Calculations on tetragonal Sr2ScSbO6 [I4/m, tetragonal] ((110) in-plane biaxial strain of +1.6%, no out-of-plane cell relaxation) with r²SCAN yield a static permittivity of 24. Experimentally, unstrained Sr2ScSbO6 (tetragonal) has a static permittivity of 12.5 (at 1 MHz).
Calculations on monoclinic PbCdSn2Se4 [P2/m, monoclinic] with MACE-MPA-0 (machine-learned potential) yield a volume of 27 Å³/atom.
With HSE06, we obtain for CdPb3S4 [Pm-3m] an energy of formation of -0.5 eV/atom.
With PBEsol, we obtain for tetragonal Cu2HgSiS4 [I-42m, tetragonal] a bulk modulus of 85 GPa.
With r2SCAN+rVV10, we obtain for rhombohedral La2Ir3Ga [R-3m, rhombohedral] a density of states within about 0.2 eV of the Fermi level of 0.460 states/eV per atom.
With GW (G0W0@HSE06), we obtain for trigonal Cs2KCl3 [P-3m1, trigonal] (at the lattice parameters of Cs2KBr3) a calculated band gap of 7.7 eV.
Calculations on monoclinic K2SnZn2Te4 [C2/m, monoclinic] with PBEsol yield a calculated smallest direct gap of 0.800 eV.
Calculations on rhombohedral La2CoGe [R3m, rhombohedral] with PBEsol (remark: doubtful: the cell is unstable against strain in DFT) yield an elastic constant C11 of 37.17 GPa, an elastic constant C12 of 59.93 GPa, an elastic constant C13 of 9.10 GPa, an elastic constant C33 of 32.96 GPa and an elastic constant C44 of 3.83 GPa.